DFT results

We ran MACE-MPA-0 (machine-learned potential) on Rb2PdNiH6 [P-3m1] and found that its compression modulus is 28 GPa.

We ran MACE-MPA-0 (machine-learned potential) on AgHgCdSiS4 [I-4] (remark: doubtful: it relaxed to a cell whose proportions differ from the given one's by over 8%) and found that its compression modulus is 35 GPa.

We ran MACE-MPA-0+D3(BJ) (machine-learned potential) on Sr3HfGeO7 [I4mm] and found that its compression modulus is 141 GPa.

We ran PBEsol on Fe2AgAl3 [P4/mmm] and found that its compression modulus is 150 GPa.

When H3Se2 [P1] is calculated with r2SCAN+D3(BJ), the compression modulus is 10 GPa.

When Mg2Zn2SeTe3 [P3m1] is calculated with SevenNet-0+D3(BJ) (machine-learned potential), the compression modulus is 45 GPa.

When RhTi4Al5 [P4/mmm] is calculated with PET-MAD-S 1.6 (machine-learned potential), the compression modulus is 123 GPa.

We ran MACE-MPA-0 (machine-learned potential) on Ta4VC4 [I4/m] and found that its compression modulus is 256 GPa.

We ran PET-MAD-S 1.6 (machine-learned potential) on CaAgSn2 [P4/nmm] and found that its compression modulus is 44 GPa.

We ran PET-OMat-S (machine-learned potential) on MgV3N [Pm-3m] and found that its compression modulus is 165 GPa.

When Sc2Ag2Cu2MgIn [P-4m2] is calculated with HSE06, the compression modulus is 85 GPa.

We ran vdW-DF-C09 on SrCa3Po4 [Pm-3m] and found that its compression modulus is 37 GPa.

When RbK2Cu3Sb2 [R-3m] is calculated with r²SCAN, the compression modulus is 22 GPa.

When UNi2Si2 [P4/nmm] is calculated with MACE-MPA-0 (machine-learned potential) (remark: not the ground state), the compression modulus is 140 GPa.

We ran PET-OMat-S (machine-learned potential) on SrBaBi [I4/mmm] and found that its compression modulus is 22 GPa.

We ran PBEsol on ReNiSn [F-43m] (on the lattice of MnNiSn) and found that its compression modulus is 202 GPa.

When Fe2Co5Ni5 [C2/m] is calculated with PET-OMat-S (machine-learned potential), the compression modulus is 181 GPa.

When BaRhO6I [P312] is calculated with r²SCAN, the compression modulus is 101 GPa.

When LiO2Cl [P42/ncm] is calculated with rev-vdW-DF2, the compression modulus is 22 GPa.

We ran PET-OMat-S (machine-learned potential) on Ca4ZnSn2 [R-3m] and found that its compression modulus is 32 GPa.

When RePtSe2Te2 [P-3m1] is calculated with rVV10, the compression modulus is 50 GPa.

When Ba2SnBi2 [Cmc21] is calculated with PET-OMat-S (machine-learned potential), the compression modulus is 22 GPa.

When ordered Cd0.8Zn0.2S [R3m] is calculated with Stillinger-Weber (force field), the compression modulus is 69 GPa.

We ran MACE-MPA-0 (machine-learned potential) on Ag3Co5 [Pmm2] and found that its compression modulus is 133 GPa.